Calculated properties

Crystal, Case, Functional, Remark, Result
fluorine substituting for oxygen in amorphous indium gallium oxide with In:Ga = 1:2, "on a threefold-coordinated O site with Ga neighbors at 1.88, 1.91 and 1.95 Å in the pristine host", HISS, a learned potential made the glass; not checked against measurements; one site in one model, (+1/-1) defect level below the bottom of the conduction band -0.48 eV
one N atom replacing one O atom in amorphous In-Ga-Zn oxide (In:Ga:Zn atomic ratio 1:2:1), "on a host O site, original nearest neighbours Ga (1.82 Å), Ga (1.87 Å) and In (2.08 Å)", r2SCAN, "a learned potential made the glass; not checked against measurements, and a related check on crystals missed; a single hole may be bound too weakly; one site in one model", (+1/0) defect level below the bottom of the conduction band 1.36 eV; (0/-1) defect level below the bottom of the conduction band 0.37 eV; (+1/0) defect level above the top of the valence band 0.25 eV; (0/-1) defect level above the top of the valence band 1.24 eV
peroxo species hosting self-trapped holes (charge state +2) in the amorphous phase of InGaZnO4, "on atoms within a few Å of an O site at the top of the valence band, originally bonded to Zn at 1.97 Å, Ga at 1.99 Å, In at 2.13 Å, Zn at 2.16 Å", r2SCAN, "a learned potential made the glass; not checked against measurements, and a related check on crystals missed; a single hole may be bound too weakly; one site in one model", (+2/+1) defect level below the bottom of the conduction band 1.13 eV; (+2/+1) defect level above the top of the valence band 0.31 eV
oxygen interstitial (O_i) in amorphous In-Zn oxide with In:Zn = 1:2, "at a site where it rests at charge 0 as a peroxide ion, with O bonded to Zn at 1.97 Å, Zn at 2.08 Å, and O bonded to In at 2.13 Å, In at 2.23 Å, Zn at 2.42 Å", HSE06, "a learned potential made the glass; not checked against measurements, and a related check on crystals missed; the RPA puts such levels lower in energy; one site in one model", (0/-2) defect level below the bottom of the conduction band 0.39 eV
an O vacancy in amorphous Ga-Zn oxide (Ga:Zn = 1:5), 150-atom sample no. 4, DD-PBE0, a learned potential made the glass; not checked against measurements, "(+2/0) charge transition level below the conduction band minimum, between the most stable site of each charge state 0.57 eV"
two H at a single O vacancy site in amorphous Ga Zn oxide with Ga and Zn in the atomic ratio 1:1, mean across sites, HISS, a learned potential made the glass; not checked against measurements, "(+2/0) defect level below the bottom of the conduction band 0.40 eV; (+2/0) charge transition level below the conduction band minimum, after any downhill hop in each charge state 0.49 eV"
interstitial molecular O2 in amorphous In-Ga-Zn-O with In:Ga:Zn of 1:1:4, "adjacent to a void, where the charge 0 state is a triplet O2 molecule with one O bound to Zn (2.30 Å) and one bound to no metal", HISS, "a learned potential made the glass; not checked against measurements, and a related check on crystals missed; one site in one model; includes a lasting rearrangement of the glass", (0/-2) defect level below the bottom of the conduction band 0.97 eV; (0/-1) defect level below the bottom of the conduction band 1.03 eV; (-1/-2) defect level below the bottom of the conduction band 0.90 eV
nitrogen substituting for oxygen in amorphous gallium zinc oxide with Ga:Zn = 5:1, "on a threefold-coordinated O site with Ga neighbors at 1.81, 1.87 and 1.96 Å in the pristine host", r2SCAN, "a learned potential made the glass; not checked against measurements, and a related check on crystals missed; the RPA puts such levels lower in energy; one site in one model", (+1/-1) defect level below the bottom of the conduction band 1.42 eV
O interstitial in 3:1:1 (In:Ga:Zn) amorphous In-Ga-Zn oxide, "at a site where it rests at charge 0 as a peroxide ion, with O bonded to Ga at 1.95 Å, Zn at 2.14 Å, In at 2.30 Å, and O bonded to Zn at 2.09 Å, In at 2.26 Å, In at 2.43 Å", DD-PBE0, "a learned potential made the glass; not checked against measurements, and a related check on crystals missed; one site in one model; includes a lasting rearrangement of the glass", (0/-2) defect level below the bottom of the conduction band 1.14 eV; (0/-2) defect level above the top of the valence band 1.87 eV
F on O's site in amorphous In-Ga-Zn oxide (In:Ga:Zn = 2:1:3), "at an O site originally bonded to Zn at 1.94 Å, Zn at 1.97 Å, In at 2.12 Å, In at 2.27 Å", DD-PBE0, "a learned potential made the glass; not checked against measurements; one site in one model; the ion has left its site, so it's more like an interstitial near a neutral vacancy", (+1/-1) defect level below the bottom of the conduction band -0.19 eV
interstitial molecular O2 in amorphous In-Ga-Zn-O with In:Ga:Zn of 5:1:6, "at a site beside a void where it rests at charge 0 as a triplet O2 molecule, with O bonded to Zn at 2.41 Å, and O bonded to Zn at 2.44 Å, Zn at 2.47 Å", r2SCAN, "a learned potential made the glass; not checked against measurements, and a related check on crystals missed; one site in one model", (0/-1) defect level below the bottom of the conduction band 0.33 eV
one N atom replacing one O atom in amorphous In-Ga-Zn oxide (In:Ga:Zn atomic ratio 4:1:1), "on a threefold-coordinated O site with In neighbors at 2.11, 2.11 and 2.11 Å in the pristine host", r2SCAN, "a learned potential made the glass; not checked against measurements, and a related check on crystals missed; a single hole may be bound too weakly; one site in one model; may include the glass's own relaxation", (+1/0) defect level below the bottom of the conduction band 1.21 eV; (0/-1) defect level below the bottom of the conduction band 0.50 eV; (+1/0) defect level above the top of the valence band 0.01 eV; (0/-1) defect level above the top of the valence band 0.72 eV